{"compound": "CMoN₂Nb₂", "space_group": "I4/mmm, tetragonal", "method": "r2SCAN", "density of states N(E) averaged over approximately EF ± 0.2 eV [states/eV per atom]": 0.514, "isotropically averaged Drude plasma energy [eV]": 7.622, "bare in-plane plasma frequency ωp,ab [eV]": 8.664, "ħω_p,c [eV]": 4.918, "product of resistivity and electron mean free path, averaged over directions [10⁻¹⁶ Ω m²]": 5.933, "ρ0λ within the basal plane [10⁻¹⁶ Ω m²]": 4.808}
{"compound": "NTi₂", "space_group": "R3̄m, rhombohedral", "method": "HSE06", "density of states N(E) averaged over approximately EF ± 0.2 eV [states/eV per atom]": 0.577, "mean Fermi velocity ⟨vF⟩ [10⁵ m/s]": 4.316}
{"compound": "MgSnTe2", "space_group": "R-3m", "system": "at 2 GPa", "method": "r2SCAN", "density of states N(E) averaged over approximately EF ± 0.2 eV [states/eV per atom]": 0.021}
{"compound": "AgBaGePdSn", "space_group": "Imm2, orthorhombic", "method": "MS-PBEl", "density of states N(E) averaged over approximately EF ± 0.2 eV [states/eV per atom]": 0.533}
{"compound": "AlCu", "space_group": "Cmcm, orthorhombic", "method": "PBEsol", "density of states N(E) averaged over approximately EF ± 0.2 eV [states/eV per atom]": 0.278, "mean Fermi velocity ⟨vF⟩ [10⁵ m/s]": 9.879, "isotropically averaged Drude plasma energy [eV]": 8.399, "product of resistivity and electron mean free path, averaged over directions [10⁻¹⁶ Ω m²]": 8.285}
{"compound": "BaCa2Al", "space_group": "P4/mmm", "system": "on the lattice of BaCa2Mg", "method": "HSE06", "remark": "doubtful", "density of states N(E) averaged over approximately EF ± 0.2 eV [states/eV per atom]": 0.967}
{"compound": "Ag₃Te", "space_group": "Pm3̄m, cubic", "method": "r2SCAN", "density of states N(E) averaged over approximately EF ± 0.2 eV [states/eV per atom]": 0.205, "mean Fermi velocity ⟨vF⟩ [10⁵ m/s]": 10.59, "isotropically averaged Drude plasma energy [eV]": 5.777, "product of resistivity and electron mean free path, averaged over directions [10⁻¹⁶ Ω m²]": 16.98}
{"compound": "CaCo₂Zr", "space_group": "P4/mmm, tetragonal", "system": "on the lattice of CaZrIr2", "method": "vdW-DF-cx", "density of states N(E) averaged over approximately EF ± 0.2 eV [states/eV per atom]": 0.694, "spin polarization near the Fermi level [%]": -5.74, "maximum local spin moment [Bohr magnetons]": 0.474}